DFT results

The reaction O(surface) + H2S(g) → S(surface) + H2O(g) on initially bare α-Al2O3(0001), after replacing 10.2 O per nm² by S (1.37 nm² cell) was studied in r2SCAN+rVV10 (remark: not checked against measurements; a rebuilt layer, which a real surface needn't reach), where its coverage-averaged reaction energy, 0 → this coverage equals 0.84 eV and its average reaction energy from 7.3 per nm² to this coverage equals 1.18 eV. Within PBEsol (partly with r2SCAN force constants) + T-matrix and Boltzmann transport, a H-on-N substitution in BN (F$\bar{4}$3m, No. 216) (neutral, H relaxed off the site, 1e20 defects/cm³) (remark: the same calculation in r2SCAN missed its lab check; from a small supercell, whose images affect the defect strongly; rough, as a distortion around the defect is nearly unstable) is found to have a κ$_{ph}$ at T = 200 K of 430 W m-1 K-1, a κ$_{ph}$ at T = 400 K of 241 W m-1 K-1 and a κ$_{ph}$ at T = 600 K of 212 W m-1 K-1.